DFT results

Calculations on the (100) face of KLaTi2O6 (space group I-42m, #121) (5.5 Å film) with LDA yield an ionization energy of 5.41 eV. Calculations on the (100) face of PtNi4 (space group C2/m, #12) (7.2 Å film) with GGA-PBEsol yield a ⟨d_NN⟩ of 2.410 Å, a slab thickness between the outermost nuclei of 6.080 Å and a shortest nearest-neighbor distance of 2.364 Å. With RPBE, we obtain for the (11-20) surface of Ca2NI (space group R-3m) (7.5 Å film) an ionization energy of 3.29 eV. With GGA-PBEsol, we obtain for Al2PAs (space group R3m, #160) a lowest q = 0 optical phonon frequency ν_opt (minus sign if imaginary) of 85.09 cm⁻¹ and a mean electronic dielectric constant ε_∞ of 8.911. Experiment gives Mo (bcc, Im-3m) a mean surface energy of 2.2 J/m². With optB88-vdW, we obtain for the (110) surface of Mo (space group Im-3m) (15.4 Å film) (remark: doubtful: it includes the strain energy of another functional's geometry) a surface formation energy of 3.05 J/m^2. With r²SCAN, we obtain for W2CTa (space group R-3m) an electronic density of states near the Fermi level (within about 0.4 eV) of 0.523 states/eV per atom. Calculations on Hf_W in WMoGe2Si2 (space group Amm2, #38) (25% Hf) with optB88-vdW yield an electronic density of states near the Fermi level (within about 0.4 eV) of 0.258 states/eV per atom. Calculations on an atomically thin sheet of Fe2PCl (space group P4mm, #99) (1 layer) with r²SCAN+rVV10 (remark: doubtful) yield a WF of 3.57 eV. Calculations on a sheet of BiSbSeTe2 (space group P21/m) (1 layer) with r²SCAN+rVV10 yield a m_h* (harmonic average over directions) of 0.671 m₀. Calculations on the (100) face of YScInN3 (space group C2/m, #12) (9.8 Å film) with r²SCAN yield a surface formation energy of 2.39 J/m^2. Calculations on the (11-20) face of BaPbH6 (space group R-3m, #166) (7.2 Å film) with WC yield a calculated E_g (direct) of 0.653 eV. With optB88-vdW, we obtain for an atomically thin sheet of 2H-tungsten ditelluride (3 layers) an electron affinity (EA) of 3.80 eV. Calculations on In4Al3GaS4Se4 (space group Pm, #6) with r²SCAN+D4 (remark: doubtful) yield an average electron effective mass of 0.61 m₀. With optB88-vdW, we obtain for the (10-10) surface of Pd6GeSi2 (space group P-62m) (17.0 Å film) a WF of 4.73 eV. With GGA-PBEsol, we obtain for neutral H_i in hexagonal lanthanum oxysulfide (30-atom cell) (remark: doubtful) a largest atomic spin magnetic moment of 0.466 μ_B. With PBE+D3(BJ), we obtain for an atomically thin sheet of Al2TeSe (space group R3m, #160) (1 layer) a cleavage energy E_cl of 0.29 J/m^2. Calculations on an atomically thin sheet of MnBi2Te4 (space group R-3m, #166) (1 layer) with LDA yield a largest atomic spin magnetic moment of 4.210 μ_B. With PBE0@PBE, we obtain for the (11-20) face of K2Sn2AsSb (space group P3m1, #156) (6.5 Å film) an ionization energy of 3.88 eV. With LDA, we obtain for neutral Vac_I in a sheet of magnesium iodide (36-atom cell) (remark: doubtful: a missing or small moment may come from starting with too little spin, or none) a WF of 3.70 eV. With GGA-PBE, we obtain for the (110) face of Li2CaSi (space group P4/mmm, #123) (5.0 Å film) (remark: doubtful) an electronic density of states near the Fermi level (within about 0.2 eV) of 0.594 states/eV per atom. With vdW-DF-C09, we obtain for the (001) face of CrB-type niobium monoboride (7.9 Å film) (remark: doubtful: it includes the strain energy of another functional's geometry) a surface formation energy of 3.84 J/m^2. With r²SCAN, we obtain for the (11-20) face of Cd2PCl (space group P3m1, #156) (4.3 Å film) an ionization energy of 5.82 eV. With PET-MAD-S 1.6 (machine-learned potential), we obtain for a neutral Ta vacancy in TaTi3Si4 (space group Pmmm) (32-atom cell, from the pure elements) an E_form of 1.26 eV. Calculations on Ga2AlSb3 (space group P3m1, #156) with GGA-PBEsol (remark: doubtful: the gap is so narrow that the bands may be crossed or inverted) yield a calculated E_g (direct) of 0.080 eV.